First-principles data

- HfAs2 (No. 62): DFT-r2SCAN bulk modulus 122 GPa
- CrV2O6 (No. 136): DFT-PBE bulk modulus 170 GPa